HRhS₂ (space group Pmn2₁), -0.8% (010) biaxial strain by r2SCAN+D3(BJ) => E_strain 1.217 meV/atom, mean in-plane normal stress in the tension-positive convention -1.524 GPa
PbSnS₂ (space group Amm2), -0.5% (001) biaxial strain by DFT (LDA) => E_strain 0.582 meV/atom, mean in-plane normal stress in the tension-positive convention -0.738 GPa
LaPtPdIn₂ (space group P4/nmm), applied [110]–[001] shear of +1.5% by DFT (PBEsol) => E_strain 0.469 meV/atom, shear stress 0.434 GPa
L10 NbIr, -0.8% (100) biaxial strain by PET-MAD-S 1.6 (machine-learned potential) => E_strain 2.222 meV/atom, mean in-plane normal stress in the tension-positive convention -2.842 GPa
CaK2Se2 (space group P-3m1), -0.8% biaxial strain in the (10-10) plane by DFT (PBEsol) => E_strain 0.638 meV/atom, mean in-plane normal stress in the tension-positive convention -0.282 GPa
In₆GaN₇ (space group R3), +1.2% [1-100] uniaxial strain by DFT (r2SCAN) => E_strain 1.049 meV/atom, σ_uniaxial (tensile > 0) 1.956 GPa
GaAl₅P₄As₂ (space group Cm), biaxially strained by +2% in the (001) plane, cell otherwise fixed by PET-OMAD-S+D3(BJ) (machine-learned potential) => E_strain 9.378 meV/atom, mean in-plane normal stress in the tension-positive convention 3.485 GPa
Hg7O3Cl2 (space group Pbcm), +1% biaxial strain in the (001) plane by CHGNet 0.3.0 (machine-learned potential) => E_strain 0.323 meV/atom, mean in-plane normal stress in the tension-positive convention 0.200 GPa
ordered AgGe₀.₅Si₀.₅Te₂ (space group Fmm2), +1% [001] uniaxial strain by DFT (r2SCAN) => E_strain 0.224 meV/atom, σ_uniaxial (tensile > 0) 0.262 GPa
Ta₅VCo₁₀ (space group Immm), -1.5% (001) biaxial strain by PET-OMat-S (machine-learned potential) => E_strain 6.381 meV/atom, mean in-plane normal stress in the tension-positive convention -5.356 GPa
ZrSe₃, 2D form, isotropic in-plane strain of +1.2% by PET-OMat-S (machine-learned potential) => E_strain 2.237 meV/atom, avg. in-plane σ_2D (tension > 0) 1.120 N/m
Na₃TaF₈ (space group C2/c), +1% (100) biaxial strain by DFT (PBEsol) => E_strain 0.174 meV/atom, mean in-plane normal stress in the tension-positive convention 0.667 GPa
LuCu₂Si (space group Cmcm), biaxially strained by +2% in the (100) plane, cell otherwise fixed by PET-OMat-S (machine-learned potential) => E_strain 8.581 meV/atom, mean in-plane normal stress in the tension-positive convention 4.243 GPa
InBi (space group P-6m2), +2% uniaxial strain along [0001], other dimensions held by PET-OMAD-S (machine-learned potential) (remark: doubtful: it relaxed to a cell whose proportions differ from the given one's by over 8%) => E_strain 2.131 meV/atom, σ_uniaxial (tensile > 0) 1.179 GPa
In₆P₃AsSb₂ (space group P3m1), +1% [0001] uniaxial strain by PET-OMat-S (machine-learned potential) => E_strain 0.619 meV/atom, σ_uniaxial (tensile > 0) 0.699 GPa
Sc2Bi2TeSe (space group P4mm), +2% biaxial strain in the (100) plane by PET-OMAD-S (machine-learned potential) => E_strain 4.521 meV/atom, mean in-plane normal stress in the tension-positive convention 1.232 GPa
MoNi₇ (space group Fm-3m), biaxially strained by -4.5% in the (001) plane, cell otherwise fixed by EAM (force field) => E_strain 61.12 meV/atom, mean in-plane normal stress in the tension-positive convention -21.60 GPa
TiCoPtAl (space group F-43m), +2.4% [001] uniaxial strain by PET-OMat-S (machine-learned potential) => E_strain 2.007 meV/atom, σ_uniaxial (tensile > 0) 1.398 GPa
Zr₂TiPtS₈ (space group P2/m), +2.4% [010] uniaxial strain by rev-vdW-DF2 => E_strain 4.739 meV/atom, σ_uniaxial (tensile > 0) 3.141 GPa
C₁₈H₁₄N₂S₄ (space group P2₁/c), biaxially strained by +1% in the (100) plane, cell otherwise fixed by r2SCAN+D4 => E_strain 0.169 meV/atom, mean in-plane normal stress in the tension-positive convention 0.242 GPa
BaRuO3 (space group P63mc), -3% biaxial strain in the (10-10) plane by PET-MAD-S 1.6 (machine-learned potential) => E_strain 15.63 meV/atom, mean in-plane normal stress in the tension-positive convention -5.308 GPa
P2-NaCoO2 (space group P63/mmc), +1.5% shear strain between [1-100] and [0001] by DFT (r2SCAN) => E_strain 0.458 meV/atom, shear stress 1.041 GPa
SrBi₂SnO₆ (space group R3), -1.6% (10-10) biaxial strain by DFT (PBEsol) => E_strain 1.843 meV/atom, mean in-plane normal stress in the tension-positive convention -1.081 GPa
SrMgO₄ (space group C2), +0.5% (100) biaxial strain by MACE-MPA-0 (machine-learned potential) => E_strain 0.322 meV/atom, mean in-plane normal stress in the tension-positive convention 0.809 GPa
GdHgGa (space group P6₃/mmc), -1% [1-100] uniaxial strain by PET-OMat-S (machine-learned potential) => E_strain 0.741 meV/atom, σ_uniaxial (tensile > 0) -1.034 GPa
BaZnSb₂ (space group P4/nmm), +2.4% (001) biaxial strain by r2SCAN+SOC => E_strain 9.130 meV/atom, mean in-plane normal stress in the tension-positive convention 1.951 GPa
Ti₆MoFe (space group I4/mmm), +2.25% [001] uniaxial strain by PET-OMat-S (machine-learned potential) => E_strain 3.248 meV/atom, σ_uniaxial (tensile > 0) 2.889 GPa
TiSiC₂ (space group P6₃mc), applied [0001]–[11-20] shear of +2.4% by DFT (LDA) => E_strain 1.173 meV/atom, shear stress 1.347 GPa
KLaZrSnO₆ (space group I-4), biaxially strained by +2% in the (110) plane, cell otherwise fixed by CHGNet 0.3.0 (machine-learned potential) => E_strain 11.94 meV/atom, mean in-plane normal stress in the tension-positive convention 6.523 GPa
SnS2 (space group Fd-3m), +1.2% shear strain between [001] and [110] by MACE-MPA-0 (machine-learned potential) => E_strain 0.364 meV/atom, shear stress 0.406 GPa
Co₉Cu₅ (space group Amm2), +2.4% (001) biaxial strain by MEAM (force field) => E_strain 8.862 meV/atom, mean in-plane normal stress in the tension-positive convention 5.349 GPa
Y₄FeRuCo₂ (space group Pm), biaxially strained by +1.5% in the (010) plane, cell otherwise fixed by MACE-MPA-0 (machine-learned potential) => E_strain 4.892 meV/atom, mean in-plane normal stress in the tension-positive convention 2.379 GPa